ordered VS0.5Se1.5 (Pmn21), (001) plane strained biaxially by +1.5% / r2SCAN+rVV10 (remark: doubtful: the average over energy may be far from the value at the Fermi level itself, and can even change the other way) / density of states within about 0.4 eV of the Fermi level: 0.498 states/eV per atom
ordered Ge5Sn1.5Si0.5C (Cm), [010] axis strained by +3.6%, remaining dimensions unchanged / DFT (PBEsol) / density of states within about 0.4 eV of the Fermi level: 0.213 states/eV per atom / energy relative to the unstrained cell: 9.933 meV/atom / uniaxial stress, positive in tension: 4.113 GPa
ZrW2AlC2 (P63/mmc) / LAK / density of states within about 0.4 eV of the Fermi level: 0.436 states/eV per atom
Ni8Fe3Mn (Fmmm), [001]–[010] shear strain: +4.5% / WC / density of states within about 0.4 eV of the Fermi level: 0.963 states/eV per atom / spin polarisation near the Fermi level: -34.26 % / largest spin moment on one atom: 2.914 μB
CoFeV2Ta4 (P4/mmm) / DFT (PBEsol) / density of states within about 0.4 eV of the Fermi level: 0.904 states/eV per atom / spin polarisation near the Fermi level: 3.97 % / largest spin moment on one atom: 0.573 μB
HfZrV6Ge4 (Amm2), +2.4% biaxial strain in the (001) plane, other dimensions held / HISS (remark: doubtful: the average over energy may be far from the value at the Fermi level itself, and can even change the other way) / density of states within about 0.4 eV of the Fermi level: 0.281 states/eV per atom
Ge2Sb2Se5 (P3m1) / revTPSS / density of states within about 0.4 eV of the Fermi level: 0.332 states/eV per atom
VCoGe (Pnma) / DFT (PBEsol) (remark: doubtful: the average over energy may be far from the value at the Fermi level itself, and can even change the other way) / density of states within about 0.4 eV of the Fermi level: 0.914 states/eV per atom
Ti3Si2O (C2/m) / DFT-LDA / density of states within about 0.4 eV of the Fermi level: 0.646 states/eV per atom
CrW2TiN4 (P3m1), (0001) plane strained biaxially by -3.6% / r2SCAN meta-GGA / density of states within about 0.4 eV of the Fermi level: 0.465 states/eV per atom / energy relative to the unstrained cell: 65.93 meV/atom / mean in-plane stress, positive in tension: -32.07 GPa
GaCdPd10As2 (Pmmm), (100) plane strained biaxially by +0.5% / DFT (PBEsol) / density of states within about 0.4 eV of the Fermi level: 0.333 states/eV per atom / energy relative to the unstrained cell: 0.434 meV/atom / mean in-plane stress, positive in tension: 0.940 GPa
VSi2C3 (Cmc21), Cmc21 order with 33% unlike pairs / optB86b-vdW / density of states within about 0.4 eV of the Fermi level: 0.310 states/eV per atom